First-principles data

We ran r²SCAN+rVV10 on PbInF7 (P-1, No. 2) and found that its net magnetic moment is 0.0 μB/atom.
We ran r2SCAN on TmAuSi (P-6m2, No. 187) and found that its volume is 19 Å³/atom.
We ran r²SCAN+D4 on ThTeF2 (Pmmn, No. 59) and found that its formation energy is -3.3 eV/atom.
We ran r2SCAN on Ca3Co2Al4Si7 (P-3m1) and found that its net magnetic moment is 0.0 μB/atom.
We ran r2SCAN on LuSnSbO6 (Pna21, No. 33) and found that its density is 7.82 g/cm³, its energy above competing phases is 11 meV/atom and its cohesive energy is 5.37 eV/atom.
We ran r²SCAN+rVV10 on Na3TaCl2F6 (P21, No. 4) and found that its formation energy is -3.0 eV/atom.
When Ac3SbSe3 (Cc, No. 9) is calculated with r²SCAN+rVV10, the volume is 31 Å³/atom.
When the (10-10) face of NiAs-type titanium(II) selenide is calculated with PBE, the work function is 3.9 eV.
When (P, O)-codoped GaSe (10^17.25 and 10^16 cm⁻³, respectively) grown at 710 °C and an anion share of 1 is calculated with VASP (PBEsol with hybrid band edges), the log10 of the holes per cm³ is 15.11, the acceptor level is 0.273 eV, the log10 of the compensating charge per cm³ is 16.43 and the supersaturation is 0.0342 eV.
We ran PBEsol on TiC gate on 3 nm HfO2 over a 0.7 nm SiO2 interlayer (3 O-plane and 4 contact-plane sites vacant, 2 O incorporated in the second plane) and found that its work of separation is 9.42 J/m².
When the (10-1) face of K2BeO2 (P21/c, No. 14) is calculated with r²SCAN+rVV10, the surface energy is 0.4 J/m2.
We ran r2SCAN on AlN: AlN with 1 C and 2 O added, and 2 N removed, structure 45cb59 and found that its energy from the start is -0.33 eV.
When the (0001) face of PbAs2O6 (P-31m, No. 162) is calculated with HSE06, with the vacuum from r²SCAN+rVV10, the ionisation energy by HSE06 is 5.72 eV and the electron affinity by HSE06 at the most stable face is 1.68 eV.
When ThHfTe2F4 (P4mm) is calculated with r²SCAN+D4, the volume is 20 Å³/atom.
We ran PBE on the (100) face of PdCu4 (P213, No. 198) and found that its surface energy is 1.3 J/m2.
We ran r2SCAN on Cs2BeSiO4 (F-43m) and found that its hole self-trapping energy is 0.50 eV and its depth of the self-trapped hole's level is 1.60 eV.
We ran r2SCAN on RbBiO2 (C2/c, No. 15) and found that its net magnetic moment is 0.0 μB/atom.
When ordered SrBr1.5Cl0.5 (Pn-3m, No. 224) is calculated with r²SCAN+rVV10, the density is 3.91 g/cm³, the energy above competing phases is 43 meV/atom and the cohesive energy is 4.13 eV/atom.
When gamma′-TaCo3 is calculated with PBE, the formation energy is -0.2 eV/atom.
We ran r2SCAN on ScBeSi (I41md, No. 109) and found that its density is 3.00 g/cm³, its energy above competing phases is -11 meV/atom and its states at Fermi level is 0.41 per eV per atom.
When HfZrTe2O8 (Pnc2, No. 30) is calculated with r²SCAN+D4, the volume is 13 Å³/atom.
When a surface with H3CO–Si(O)(O)–O–Si–SH dimers under +1% strain is calculated with PBE, the strain and crowding energy is 0.36 eV per dimer.
We ran r2SCAN on DyIrGe2 (Immm, No. 71) and found that its volume is 19 Å³/atom.
We ran HSE (33% exact exchange) defect energies in mass action on ZnTe doped to 10^16.7 cm⁻³ with arsenic and grown at 650 °C with the anion chemical potential a fraction 0.2 of the way from the anion-poor to the anion-rich limit (remark: an upper limit) and found that its log10 of the compensating charge per cm³ is 12.
When thorium nitride bromide (P4/nmm, No. 129) is calculated with r²SCAN+D4, the density is 8.41 g/cm³ and the energy above competing phases is -335 meV/atom.
When LaIrGe3 (I4mm, No. 107) is calculated with r2SCAN, the density is 9.12 g/cm³, the energy above competing phases is -57 meV/atom, the cohesive energy is 5.31 eV/atom and the states at Fermi level is 0.28 per eV per atom.
We ran r²SCAN+rVV10 on PbTi2SnO6 (P1) and found that its calculated band gap is 1.8 eV.
We ran r2SCAN on AcIr4B4 (I4/m, No. 87) and found that its formation energy is -0.5 eV/atom.
When CsMgInF6 (Imma) is calculated with r2SCAN, the density is 4.23 g/cm³, the energy above competing phases is -11 meV/atom and the cohesive energy is 4.37 eV/atom.
We ran r2SCAN on Sr3AlO4F (I4/mcm) and found that its formation energy is -3.4 eV/atom.
When HfCu2 (I4/mmm) is calculated with r2SCAN, the calculated band gap is 0.0 eV.
When Ca2Ir2Ge (Immm, No. 71) is calculated with PBE, the net magnetic moment is 0.0 μB/atom.